Simulation summary

amorphous SiO₂ structure of typical density obtained via bond-switching moves, one Ar atom, TS geometry at one supercell's bottleneck, ringed by 8 Si and 8 O atoms and centred 2.03 Å from the nearest atom of the empty host, with a closest Ar–O contact of 2.62 Å by r2SCAN+rVV10 (remark: the glass is a bond-switching model) -> q_Bader(Ar) 0.00 e, maximum atomic displacement of the glass 0.60 angstrom, strain energy E_strain of the host glass 0.66 eV
amorphous SiBCN containing 8 atomic percent hydrogen (modeled as Si₂₈B₂₄N₅₄C₈H₁₀), one Ar atom, transition state at the bottleneck of one simulation cell, in a ring of 8 Si, 3 B and 11 N atoms, centered 1.98 Å from the nearest atom of the unperturbed glass, shortest contact Ar–H 2.27 Å by r2SCAN+rVV10 (remark: the glass is a bond-switching model) -> q_Bader(Ar) -0.03 e, maximum atomic displacement of the glass 0.52 angstrom, strain energy E_strain of the host glass 0.47 eV